Calculated properties

crystal  symmetry  system  functional  remark  result
amorphous InGaZnO₄ surface with 6.9 OH groups per nm²  -  band of the bend of OH bonded to two Zn (the higher in wavenumber of 2 such; one mode per cell) at the reacting site after the step O-H* + HfCl4 → O-HfCl3* + HCl, 1.2 nm² cell  PBEsol  not checked against measurements; one small patch, and a learned potential made the glass; the product may have lower forms  absolute IR intensity A per cell (E-field perpendicular to the surface) 2.4 km/mol
alpha-gallium mononitride  -  defect pair of a Ca-on-Ga substitution and a Sn-on-Ga substitution, charge +1, spin 1/2, about C1 symmetry  PBEsol on HSE06 geometries  -  total spin population on the Ca atoms 0.03 electrons; total spin population on the Ga atoms 0.00 electrons; total spin population on the N atoms 0.97 electrons; total spin population on the Sn atoms 0.00 electrons
Si3N4 on the polar faces of Al0.25Ga0.75N  -  Si atom (bonded to 1 H at 1.42 Å and 3 N at 1.75 to 1.78 Å; bonded to the added H; 5.7 Å into the amorphous Si3N4 from the interface at the metal face (0001) of Al0.25Ga0.75N) at interstitial H (charge -1; 5.4 Å into the amorphous Si3N4 from the interface at the N face (000-1) of Al0.25Ga0.75N) in a stack  r2SCAN ΔSCF on HSE06 geometries  atoms' shifts narrowly missed their lab check; one small model of the interface; includes a wider rearrangement of the stack; the frozen core made Si's shifts 12% too large in test molecules  Si 2p binding energy shift relative to the average inside the defect-free amorphous Si₃N₄ -1.07 eV
α-cristobalite SiO2(101) with 4.9 single silanols per nm²  -  band of the symmetric C-H stretch of CH3 bonded to Si (3 modes per cell) at the reacting site before the step O-SiMe3* + MoO2Cl2 → O-MoO2Cl* + SiMe3Cl (earlier: SiMe3(NMe2) binds at O-H and loses NMe2 as HNMe2), 1.6 nm² cell  rev-vdW-DF2  not checked against measurements  absolute IR intensity A per cell (E-field perpendicular to the surface) 2.5 km/mol
Nb/o-HfO₂/Nb stack in short circuit ((001)-oriented Pca2_1 film, (110)-oriented metal)  -  8 cation planes thick, bcc Nb strained to fit the film, abrupt single-domain model, polarization counted from cubic fluorite  RPBE on r2SCAN+rVV10 geometries  not checked against measurements  normal component of the electric field within the film (negative if directed against the polarisation) 2.7 MV/cm
Ge₄Se₃S  P1̄  Ca-on-Ge substitution, an ordered alloy, on the 2i site with 1 S + 2 Se neighbours at a mean 2.53 Å  r2SCAN+rVV10  -  minimum Ca–S interatomic distance in charge state 0 2.84 Å; off-center displacement of Ca (charge state 0) 0.49 Å
vapor-phase conversion of Ti(CH₃)₂Cl₂ and Al(CH₃)₃ into Ti(CH₃)₃Cl and Al(CH₃)₂Cl by exchange of ligands  -  -  PBE0-D3(BJ)//ωB97X-D3(BJ)  not checked against measurements  ΔHr(T = 298 K) 20.3 kJ mol⁻¹
zinc-blende gallium monoarsenide  F4̄3m  defect pair of a Sn-on-Ga substitution and an As monovacancy, charge +1, spin 1/2, about Cs symmetry, nucleus: Ga with 4 As at 2.45 to 2.46 Å, 7.85 Å from the atom with the most spin  HSE06  this charge is never the stable one; the isotropic part lacks core polarization  principal value of A(⁶⁹Ga) closest to zero 88.5 MHz; ⁶⁹Ga A-tensor eigenvalue of intermediate magnitude 89.9 MHz; largest-magnitude principal value of the ⁶⁹Ga hyperfine tensor 107 MHz
tantalum disilicide  P6₂22  diffusion of interstitial S, at rest S takes a site of Si and pushes that atom out  r²SCAN  not checked against measurements; reaching this path from the most stable site may cost more  diffusion barrier along [001] without ZPE correction 0.75 eV; migration energy Em along [001] including zero-point energy 0.73 eV
initially bare 4H-SiC(11-20), after adsorbing 7.5 H per nm²  -  reaction H(g) → H(surface), 1.07 nm² cell  HSE06//r2SCAN+rVV10  r2SCAN+rVV10 missed its lab check on metals  ΔEr averaged over coverage from 0 to this value -3.56 eV
cubic diamond (carbon)  -  Re substitutional, net spin 1 μB at charge 0 and 0 μB at charge -1  r²SCAN  such values missed their lab check  reorganisation energy λ for q = 0, starting at the q = -1 equilibrium geometry 0.03 eV; Huang–Rhys S of the final charge state 0 after a vertical transition at the geometry of charge state -1 0.36; effective mode energy in charge state 0, one-dimensional 0/-1 configuration coordinate 88 meV; reorganisation energy λ for q = -1, starting at the q = 0 equilibrium geometry 0.03 eV; Huang–Rhys S of the final charge state -1 after a vertical transition at the geometry of charge state 0 0.37; effective mode energy in charge state -1, one-dimensional 0/-1 configuration coordinate 90 meV
freestanding (101)-oriented tetragonal ZrO₂ (P42/nmc) thin film with a thickness of 6 cation layers  -  indexed on a 3.6 × 3.6 × 5.2 Å cell, bare, doped with 1 Nb for Zr and 1 N for O per 45 Å² cell, dopants in the outermost cation layer  r2SCAN on r2SCAN+rVV10 geometries  the same calculation in r2SCAN+rVV10 missed its lab check  E_seg relative to the middle of the film (negative means favorable) -0.257 eV per Nb
amorphous Si₃N₄ slab bearing 4.3 NH₂ and 4.3 NH per square nanometer of surface  -  etch step (*N)SiF3 + HF(g) + HF(g) → *NH + HF(g) + SiF4(g) (HF breaking the last Si-N back bond, with a second HF as the proton's relay; once the site has reacted with 2 HF), at the Si that starts bonded to F at 1.57, F at 1.58, F at 1.59 and N at 1.68 Å, whose 1.68 Å bond breaks, 1.16 nm² cell  rev-vdW-DF2//r2SCAN+rVV10  not checked against measurements; a better way to the gas may need less; its edge-sharing tetrahedra may be unusually reactive; one patch of a glass that a learned potential made; one site of one small amorphous model; the by-product is still bonded; the reference surface relaxed to a lower form; the surface is metastable, as it has a lower form  desorption energy E_des of both gas-phase products 0.68 eV
reconstructed C54 TiSi₂(001) slab with 11.5 N per nm² adsorbed  -  1.57 nm² cell  r2SCAN+rVV10  a rebuilt layer, which a real surface needn't reach  work function (WF) 4.53 eV; work function change relative to the unmodified surface 0.03 eV
process CH₃C(O)OOH + SiF₂(OH)(GeH₃) → CH₃COOH + SiF₂(OH)(OGeH₃) in the aqueous phase  -  undissociated molecules at 1 mol/L in pure water, no explicit solvent  r2SCAN-D4/SMD//B3LYP-D4  checked against only a few measurements  reaction free energy at 25 °C -459.2 kJ mol⁻¹
tantalum on the Al sublattice at the Σ5 (310)[001] symmetric tilt grain boundary in L1₂-ordered Al₃Sc  -  0.95 solute atoms per nm²  r²SCAN  -  nearest-neighbor Ta-Al distance (shortest) 2.64 Å; nearest-neighbor Ta-Sc distance (shortest) 3.09 Å; change in grain boundary normal expansion with respect to the clean boundary 0.02 Å
RhF₆ adsorbed on Si-terminated MnP-structured RhSi(011) (b < a < c) precovered with 10.1 F nm⁻²  -  1.58 nm² cell  rev-vdW-DF2  the surface itself rearranges; it may split as it lands; the layer has a lower arrangement that the search missed; may include a further rebuilding of the surface  sum of net atomic Bader charges over the adsorbate -2.40 e; work function shift upon adsorption 0.44 eV; highest-frequency harmonic mode of the adsorbate 631 cm-1
gaseous Ti(NH2)3Cp  -  -  ωB97X-D3(BJ)  -  total dipole moment 0.11 D
baddeleyite (zirconium(IV) oxide)  -  defect pair of a Ti-on-Zr substitution and interstitial O, in its lowest form at each charge  DD-r2SCAN  the supercell may bias an open shell's anisotropy; not checked against measurements  lowest of the three principal elastic dipole components, charge +1, Fermi level pinned to the VBM (positive = lattice dilation) -9.3 eV; median eigenvalue of Pij for q = +1 and EF = Ev (positive = lattice expansion) 4.2 eV; largest principal elastic dipole component, q = +1, Fermi level referenced to and set at the VBM (positive sign for lattice dilation) 7.3 eV
reaction Ir(Me-amd)(CO)2* → Ir(CO)2* + Me-amd* on Ir(111) precovered with 5.6 CO per nm²  -  1.61 nm² cell, Me-amd: N,N'-dimethylacetamidinate  RPBE//rev-vdW-DF2  a lower path may have been missed; DFT didn't follow the whole path  ETS relative to the gas-phase reactant 1.79 eV
vapor-phase conversion of Al(C₂H₅)(CH₃)₂ and Zn(C₂H₅)₂ into Al(C₂H₅)₂(CH₃) and Zn(C₂H₅)(CH₃) by exchange of ligands  -  -  PW6B95-D3(BJ) on a saddle from the learned potential OrbMol-v2  not checked against measurements; DFT didn't confirm this saddle  electronic energy change from the separated reactants to the transition structure on the singlet potential energy surface -63.5 kJ mol⁻¹
diffusion of the N self-interstitial along the Σ17 (410)[001] symmetric tilt grain boundary in rock-salt TiN  -  -  PBEsol  not checked against measurements; may depend on the cell's width  migration energy barrier in the [14̄0] direction 3.48 eV; migration barrier along the easiest direction, referenced to bulk 0.04 eV; migration barrier in the easiest direction minus the bulk's, plus the segregation energy -4.15 eV
an O vacancy with added 2 F near the interface of monoclinic HfO2(001) on amorphous SiO2  -  2.0 Å into the amorphous SiO2 from interface 1  HSE06  one site in one model; not checked against measurements  binding energy (positive if bound) relative to 2 separate atoms of interstitial F 4.7 Å into the amorphous SiO2 (Fermi level at the VBM of monoclinic HfO2) 4.86 eV; binding energy (positive if bound) relative to 2 separate atoms of interstitial F 4.7 Å into the amorphous SiO2 (Fermi level at mid-gap of monoclinic HfO2) 4.86 eV
interstitial O near SiO₂-covered polar faces of GaN  -  0.2 Å into the GaN from interface 1, the Ga face, (0001), of GaN against SiO2, bonded to 2 Ga + 1 N at charge +2, bonded to 3 Ga at charge -2  HSE06  one site in one model  net spin magnetic moment in charge state +2 2 μB; d(O–N), shortest bond of the O atom, q = +2 1.245 Å; atomic charge of O in the intrinsic atomic orbital basis, charge state +2 -0.18 e; largest atomic Hirshfeld spin population, on N, charge state +2 1.02 μB
initially bare Au(111), after adsorbing 1.1 F per nm²  -  0.87 nm² cell  r2SCAN+rVV10  from a provisional projection  initial mean ICOHP of intact Au–Au backbonds, surface Au later bonded to 1 added F -0.68 eV; mean ICOHP of remaining gold–gold back bonds after the modification at surface Au attached to 1 added F -0.63 eV
In-Ga-Zn oxide (amorphous, 1:2:1 metal atomic ratio)  -  O atom (bonded to 3 Ga and 1 Zn; 3.10 Å from the defect) at interstitial H (charge +1; as a hydroxyl; nearest metals Ga at 2.4 Å, Ga at 2.5 Å, Zn at 2.9 Å, In at 3.1 Å and Ga at 3.2 Å)  HSE06 on r2SCAN geometries  such values missed their lab check; a learned potential made the glass  ¹⁷O quadrupole coupling C_Q (eQV_zz/h) -2.43 MHz
α-AlF3(01-12) with one added AlF3 unit  -  ligand transfer F* + AlCl(CH3)2 → Cl* + AlF(CH3)2, which hands Cl to the added Al atom (originally bonded to 5 F; already with 2 Cl in place of as many F), 1.92 nm² cell  HSE06-D3(BJ)//r2SCAN+rVV10  not checked against measurements  E_ads before reaction (negative = bound) -2.24 eV; energy of the separated products relative to the separated reactants 0.20 eV
amorphous In-Ga-O with In:Ga = 3:1  -  O atom (bonded to 2 In and 1 Ga; 3.01 Å from the defect) at an O vacancy with one H 2.6 Å away (charge -1; as H on metal; the missing O was bonded to 3 In; the metals nearest to the vacant site are In at 1.6 Å, In at 2.2 Å, In at 2.5 Å, In at 2.8 Å and Ga at 3.0 Å)  HSE06 on r2SCAN geometries  such values missed their lab check; a learned potential made the glass; it may ionize in a larger cell; metals trap two of the electrons, and in HSE06 such forms are almost never as stable as charge +1  ¹⁷O quadrupole coupling C_Q (eQV_zz/h) 4.86 MHz
ditantalum carbide  P3̄m1  diffusion of interstitial F, in the fastest direction, within the (001) plane, under 1 bar each of HF and H2, as if the solution stayed dilute and no compound formed  RPBE + harmonic transition-state theory on rescaled r2SCAN geometries and vibrations  not checked against measurements; one saddle of the network is mostly a move of host atoms, with an assumed prefactor  base-10 logarithm of the permeability in atoms per meter per second at 100 °C -36.1; base-10 logarithm of the permeability in atoms per meter per second at 400 °C -12.3; base-10 logarithm of the permeability in atoms per meter per second at 800 °C -1.2
otherwise H-covered Si(110)  -  band of the Si-H stretch of SiH bonded to three Si (2 modes per cell) at the reacting site after the step PH3(g) → PH2* + H* (at two bonded surface atoms (bare Ge and bare Ge)), 1.3 nm² cell  rev-vdW-DF2  not checked against measurements; the product may have lower forms  absolute IR intensity A per cell (E-field perpendicular to the surface) 17 km/mol
wurtzite aluminium nitride  P6₃mc  defect pair of a Hf-on-Al substitution and a Zn-on-Al substitution, charge +1, spin 1/2, about Cs symmetry, nucleus: Zn with 4 N at 1.96 to 2.19 Å, part of the defect, 2.19 Å from the atom with the most spin  HSE06  the isotropic part lacks core polarization  smallest-magnitude principal value of the ⁶⁷Zn hyperfine tensor -36.1 MHz; principal component of A(⁶⁷Zn) with the second-largest absolute value -62.4 MHz; zinc-67 hyperfine interaction along the principal axis of strongest coupling -65.4 MHz
amorphous In-Zn-O with In:Zn = 2:1  -  Zn atom (neighbours O at 2.05, 2.10, 2.10 and 2.23 Å; H at 1.70 Å; nearest metal Zn at 2.80 Å; 1.7 Å from the defect) at an O vacancy holding one H (charge -1; as H on metal; the missing O was bonded to 2 In and 1 Zn; nearest metals In at 1.4 Å, In at 2.0 Å, Zn at 3.1 Å, Zn at 3.2 Å and In at 3.7 Å)  r2SCAN ΔSCF  not checked against measurements; a learned potential made the glass; metals trap two of the electrons, and in HSE06 such forms are almost never as stable as charge +1; includes a lasting rearrangement of the glass; without the cell's charged background, about 0.2 eV higher per unit of positive charge  Zn 2p binding energy relative to the average for zinc in the defect-free film 0.24 eV